MgHgSe2 (#160), +1.6% biaxial strain parallel to (0001) by HSE06@PBE => calculated minimum direct band gap 0.896 eV
Sn2GeSiO8 (I-4) by HSE06@PBE => calculated minimum direct band gap 3.415 eV